First-principles data

## amorphous InGaZnO_x (In/Ga/Zn molar ratio 5/1/6), interstitial H (charge 0; as H on metal; nearest metals Zn at 1.6 Å, Zn at 1.8 Å, Zn at 2.4 Å, Zn at 3.2 Å and Zn at 3.3 Å)
LAK on r²SCAN geometries results
remark: not checked against measurements; a learned potential made the glass; the structure isn't a minimum in HSE06; this form is never the stable one in HSE06
standard deviation of the full EPR spectrum due to In, Ga and H hyperfine splittings: 8.3 mT
standard deviation σ of the entire In, Ga and H hyperfine pattern in ESR after removing the nucleus with the largest contribution: 6.4 mT
spin participation ratio (as a fraction of a cell of about 160 atoms): 0.054

## the reaction Ni(Me-amd)2(g) + 3 SiH2I2(g) → NiSi(s) + 2 CH3NC(CH3)NCH2(g) + 2 SiHI3(g) + 3 H2(g), Me-amd: N,N'-dimethylacetamidinate
ωB97M-V with measured sublimation enthalpies and rev-vdW-DF2's formation energy of the solid results
remark: this method missed its lab check
ΔH_298K for the reaction: 0.22 eV

## layered hexagonal phase of AlN with a gadolinium cation fraction of 25%, constrained to stay flat, 0 GPa, Al36Gd12N48 quasirandom supercell, single configuration
DFT-PBEsol results
remark: not checked against measurements
unit-cell dimension a: 3.471 Å
c lattice parameter: 4.512 Å

## dissociation of adsorbed AlHCl2 into adsorbed AlCl2 and H on Mo(110)
harmonic transition-state theory on RPBE//rev-vdW-DF2 results
log10(k1/s⁻¹), forward step, T = 200 °C: 12.7
log10(k1/s⁻¹), forward step, T = 300 °C: 12.8
log10(k1/s⁻¹), forward step, T = 400 °C: 12.9
log10(k_rev/s⁻¹) at 300 °C, per site at unit coverages: 11.7
log10 of the reaction probability per gas-surface collision at 300 °C: 0.0

## OSiO on the Ru/Si-terminated CsCl-type RuSi(110) surface
rev-vdW-DF2 results
remark: the surface itself rearranges; a pose that displaces a surface atom is lower
total net Bader charge summed over the adsorbate atoms: -1.09 e
Δφ on adsorption at 0.97 nm² per adsorbate: 0.32 eV
highest harmonic vibrational frequency of the adsorbate: 911 1/cm

## 3C-SiC in No. 216, I-on-C substitution, q = +3, no scattering by free electrons or holes
HSE06 (partly with r²SCAN force constants) + T-matrix and Boltzmann transport results
remark: the same calculation in r2SCAN missed its lab check on dopants that give free carriers; the defect's scattering is probably a little low; may not be converged in the phonon mesh; from a small supercell, whose images affect the defect strongly
κ_lat(300 K) at a defect concentration of 1×10¹⁷ cm⁻³: 535 W/m-K
lattice thermal conductivity at 300 K for a defect concentration of 1 × 10¹⁸ cm⁻³: 498 W/m-K
phonon thermal conductivity at 300 K and a defect density of 1 × 10¹⁹ cm⁻³: 378 W/m-K
phononic thermal conductivity at 300 K with 1 × 10²⁰ defects per cubic centimeter: 173 W/m-K

## α-cristobalite SiO2 (101) with a trimethylsiloxy grafting density of 2.4 nm⁻² and a surface OH density of 2.4 nm⁻², C atom (in a molecule with no bond to the surface; bonded to 3 H and C) of intact adsorbed acetic acid, 0.61 nm⁻² coverage
PBEsol ΔSCF on r²SCAN+rVV10 geometries results
remark: its lab check passed, but had no case like this; one of several forms of this termination; at best metastable, as a reacted form is lower
C 1s core-electron binding energy (CEBE) from the adsorbate-free substrate's vacuum level on a scale anchored to one measured line: 290.52 eV

## formation of GeF(SiH3)3 and SiH4 from HF and Ge(SiH3)4 in aqueous solution, un-ionized molecules at 1 M in pure water, without explicit solvation
LC-ωPBE-D3(BJ)/SMD//B3LYP-D4 results
remark: checked against only a few measurements; the continuum hydrates HF too weakly
free-energy change ΔG from reactants to products at 25 °C: -2.5 kJ mol⁻¹

## decomposition of adsorbed Mo(NH)(OH) to adsorbed Mo(NH) and OH over the Mo/N-terminated (001) surface of β-Mo2N
rev-vdW-DF2 results
remark: this method puts whole depositions too far uphill; the program warned about an electronic state
reaction energy relative to isolated adsorbed species, without coadsorbate interactions: 1.35 eV

## a shorted capacitor of wurtzite GaN (0001) between WSi2(110) electrodes, 8 cation planes thick, tetragonal WSi2 strained to fit the film, abrupt single-domain model
r²SCAN+rVV10 results
remark: not checked against measurements
min. principal electrode strain for lattice matching to the film (tensile > 0): 5.3 %
algebraically larger principal strain of the electrode made commensurate with the film (compression negative): 6.1 %

## glassy InGaZnO4, In atom (bonded to 6 O; to 5 O without the defect; 3.20 Å from the defect) at interstitial H (charge -1; as a hydroxyl; nearest metals Ga at 2.4 Å, In at 2.5 Å, In at 2.7 Å, In at 2.9 Å and In at 3.1 Å)
DFT (r2SCAN) results
remark: such values missed their lab check, which had only other elements; a learned potential made the glass; metals trap two of the electrons, and in HSE06 such forms are almost never as stable as charge +1; includes a lasting rearrangement of the glass
C_Q (e²qQ/h) of ¹¹⁵In: -216 MHz
quadrupolar asymmetry: 0.56

## polar orthorhombic (Pca21) ZrO2 with Y on 6.25% of the cation sites and compensating vacancies on 1.56% of the O sites, (001) film at -2% biaxial strain, one quasi-random Zr30Y2O63 cell, single domain, axis 1 the long one and 3 along the polarization as counted from fluorite
DFT (r2SCAN) results
remark: not checked against measurements
piezoelectric modulus e31: -0.55 C m⁻²
piezoelectric modulus e32: -1.85 C m⁻²
piezoelectric modulus e15: 0.00 C m⁻²
piezoelectric modulus e24: 0.84 C m⁻²